{"compound": "trigonal SrY₅P₂S₄", "space_group": "P3̄m1", "method": "r2SCAN", "width of the transparency window above the lowest plasmon [eV]": 0.46, "width of the photon-energy interval showing hyperbolic behaviour [eV]": 0.10, "CIE 1976 a,b chroma": 32, "L*": 34, "a* (CIE 1976 L*a*b*)": 22, "color coordinate b*": -24}
{"compound": "tetragonal Nd₂BiO₂", "space_group": "I4/mmm", "method": "r2SCAN", "width of the transparency window above the lowest plasmon [eV]": 0.48, "width of the photon-energy interval showing hyperbolic behaviour [eV]": 1.80, "CIE 1976 a,b chroma": 46, "L*": 54, "a* (CIE 1976 L*a*b*)": 46, "color coordinate b*": 8}
{"compound": "hexagonal ordered Ta₁.₅Nb₀.₅N₃", "space_group": "P6₃/mcm", "method": "r²SCAN+rVV10", "width of the transparency window above the lowest plasmon [eV]": 0.00, "width of the photon-energy interval showing hyperbolic behaviour [eV]": 0.00, "CIE 1976 a,b chroma": 12, "L*": 61, "a* (CIE 1976 L*a*b*)": 11, "color coordinate b*": -5}
{"compound": "LiHf3N4", "space_group": "I4/mmm", "method": "r2SCAN", "width of the transparency window above the lowest plasmon [eV]": 0.46, "width of the photon-energy interval showing hyperbolic behaviour [eV]": 0.26, "CIE 1976 a,b chroma": 23, "L*": 42, "a* (CIE 1976 L*a*b*)": 10, "color coordinate b*": -21}
{"compound": "trigonal Ca₉Pd", "space_group": "P3̄1m", "method": "r2SCAN", "width of the transparency window above the lowest plasmon [eV]": 0.00, "width of the photon-energy interval showing hyperbolic behaviour [eV]": 0.00, "CIE 1976 a,b chroma": 9, "L*": 90, "a* (CIE 1976 L*a*b*)": -2, "color coordinate b*": 9}
{"compound": "BaSr2Hf6N9", "space_group": "P-31m", "method": "r2SCAN", "width of the transparency window above the lowest plasmon [eV]": 0.00, "width of the photon-energy interval showing hyperbolic behaviour [eV]": 0.00, "CIE 1976 a,b chroma": 29, "L*": 35, "a* (CIE 1976 L*a*b*)": 19, "color coordinate b*": -22}
{"compound": "cubic Ca₄MgNi₃H₁₂", "space_group": "Im3̄m", "method": "r2SCAN", "width of the transparency window above the lowest plasmon [eV]": 0.06, "width of the photon-energy interval showing hyperbolic behaviour [eV]": 0.00, "CIE 1976 a,b chroma": 2, "L*": 68, "a* (CIE 1976 L*a*b*)": 2, "color coordinate b*": -1}
{"compound": "monoclinic Sr₃YO₄", "space_group": "P2/c", "method": "r²SCAN+rVV10", "width of the transparency window above the lowest plasmon [eV]": 2.93, "width of the photon-energy interval showing hyperbolic behaviour [eV]": 0.00, "CIE 1976 a,b chroma": 87, "L*": 50, "a* (CIE 1976 L*a*b*)": 58, "color coordinate b*": 66}
{"compound": "Sr3MgO", "space_group": "Pm-3m", "method": "r²SCAN+rVV10", "width of the transparency window above the lowest plasmon [eV]": 0.00, "width of the photon-energy interval showing hyperbolic behaviour [eV]": 0.00, "CIE 1976 a,b chroma": 10, "L*": 67, "a* (CIE 1976 L*a*b*)": 4, "color coordinate b*": -9}
{"compound": "tetragonal Ca₄LaO₅", "space_group": "I4/m", "method": "r2SCAN", "width of the transparency window above the lowest plasmon [eV]": 3.62, "width of the photon-energy interval showing hyperbolic behaviour [eV]": 0.00, "CIE 1976 a,b chroma": 14, "L*": 16, "a* (CIE 1976 L*a*b*)": 10, "color coordinate b*": -10}
{"compound": "orthorhombic BaTa₃O₈", "space_group": "Cmmm", "method": "r2SCAN", "width of the transparency window above the lowest plasmon [eV]": 2.15, "width of the photon-energy interval showing hyperbolic behaviour [eV]": 0.26, "CIE 1976 a,b chroma": 15, "L*": 29, "a* (CIE 1976 L*a*b*)": 6, "color coordinate b*": -13}
{"compound": "NaLi2Ba3Ag2Po2Te6", "space_group": "Cmm2", "method": "r²SCAN+rVV10", "width of the transparency window above the lowest plasmon [eV]": 0.30, "width of the photon-energy interval showing hyperbolic behaviour [eV]": 1.70, "CIE 1976 a,b chroma": 30, "L*": 49, "a* (CIE 1976 L*a*b*)": 30, "color coordinate b*": -4}
{"compound": "orthorhombic MgHf₂N₃", "space_group": "Pnma", "method": "r2SCAN", "width of the transparency window above the lowest plasmon [eV]": 1.02, "width of the photon-energy interval showing hyperbolic behaviour [eV]": 0.00, "CIE 1976 a,b chroma": 47, "L*": 61, "a* (CIE 1976 L*a*b*)": 21, "color coordinate b*": 41}
{"compound": "tetragonal Ta₄N₅", "space_group": "I4/m", "method": "r2SCAN", "width of the transparency window above the lowest plasmon [eV]": 0.00, "width of the photon-energy interval showing hyperbolic behaviour [eV]": 0.81, "CIE 1976 a,b chroma": 8, "L*": 85, "color coordinate b*": 8, "smallest principal plasma frequency ħω_p [eV]": 2.98}
{"compound": "Ba2TaMoO6", "space_group": "P4/mmm", "method": "r2SCAN", "width of the transparency window above the lowest plasmon [eV]": 0.73, "width of the photon-energy interval showing hyperbolic behaviour [eV]": 0.46, "CIE 1976 a,b chroma": 70, "L*": 77, "a* (CIE 1976 L*a*b*)": -9, "color coordinate b*": 69}
{"compound": "monoclinic Li₃BC₂", "space_group": "C2/m", "method": "r2SCAN", "width of the transparency window above the lowest plasmon [eV]": 0.40, "width of the photon-energy interval showing hyperbolic behaviour [eV]": 2.31, "CIE 1976 a,b chroma": 1, "L*": 83, "a* (CIE 1976 L*a*b*)": -1, "color coordinate b*": 1}
{"compound": "orthorhombic SrTa₃O₈", "space_group": "Cmmm", "method": "r2SCAN", "width of the transparency window above the lowest plasmon [eV]": 2.08, "width of the photon-energy interval showing hyperbolic behaviour [eV]": 0.55, "CIE 1976 a,b chroma": 27, "L*": 33, "a* (CIE 1976 L*a*b*)": 26, "color coordinate b*": -3}
{"compound": "K3BaSi8", "space_group": "P6/mmm", "method": "r2SCAN", "width of the transparency window above the lowest plasmon [eV]": 0.19, "width of the photon-energy interval showing hyperbolic behaviour [eV]": 0.65, "CIE 1976 a,b chroma": 25, "L*": 46, "a* (CIE 1976 L*a*b*)": 17, "color coordinate b*": -18}
{"compound": "tetragonal TmS₂", "space_group": "P4/nmm", "method": "r²SCAN+rVV10", "width of the transparency window above the lowest plasmon [eV]": 0.00, "width of the photon-energy interval showing hyperbolic behaviour [eV]": 2.05, "CIE 1976 a,b chroma": 45, "L*": 75, "a* (CIE 1976 L*a*b*)": 3, "color coordinate b*": 44}
{"compound": "rhombohedral ZnSc₈Hf₇N₁₆", "space_group": "R3̄m", "method": "r2SCAN", "width of the transparency window above the lowest plasmon [eV]": 0.61, "width of the photon-energy interval showing hyperbolic behaviour [eV]": 0.00, "CIE 1976 a,b chroma": 65, "L*": 56, "a* (CIE 1976 L*a*b*)": 60, "color coordinate b*": 26}
{"compound": "tetragonal Sr₂₁La₆O₂₆", "space_group": "I4/mmm", "method": "r2SCAN", "width of the transparency window above the lowest plasmon [eV]": 0.17, "width of the photon-energy interval showing hyperbolic behaviour [eV]": 0.00, "CIE 1976 a,b chroma": 16, "L*": 33, "a* (CIE 1976 L*a*b*)": -3, "color coordinate b*": 16}
{"compound": "rhombohedral Li₂Cu₅S₅", "space_group": "R3m", "method": "r2SCAN", "width of the transparency window above the lowest plasmon [eV]": 0.16, "width of the photon-energy interval showing hyperbolic behaviour [eV]": 0.00, "CIE 1976 a,b chroma": 26, "L*": 37, "a* (CIE 1976 L*a*b*)": 26, "color coordinate b*": -4}
{"compound": "orthorhombic MgZr₂N₃", "space_group": "Immm", "method": "r2SCAN", "width of the transparency window above the lowest plasmon [eV]": 0.68, "width of the photon-energy interval showing hyperbolic behaviour [eV]": 0.74, "CIE 1976 a,b chroma": 26, "L*": 52, "a* (CIE 1976 L*a*b*)": 26, "color coordinate b*": 5}